Simulation summary

At the r2SCAN level, a Zn atom (bonded to 4 O; 2.66 Å from the defect) at interstitial H (charge -1; as H on metal; nearest metals Ga at 1.6 Å, Zn at 1.8 Å, Zn at 2.5 Å, Ga at 2.6 Å and Zn at 2.7 Å) in melt-quenched amorphous InGaZnO₄ (quench rate 3 K/ps) (remark: such values missed their lab check; a learned potential made the glass; usually not the lowest form at this charge) shows a C_Q(⁶⁷Zn) of -27.2 MHz and an electric field gradient asymmetry parameter of 0.46.